Computed values

[r2SCAN+rVV10] Ca4Sb2N [I4/mmm, no. 139]: DOS at EF with SOC = 0.42 per eV per atom
[DFT-r2SCAN] CaPt2GeSi [P4/nmm, no. 129]: DOS at EF with SOC = 0.43 per eV per atom